Calculated properties

## Fe₂Al₁₃ (P1̄)
DFT-r2SCAN results
atomic volume: 15 Å³ per atom

## Ba₇Cu₅ (C2/m)
DFT-r2SCAN results
G: 8 GPa
E-modulus: 20 GPa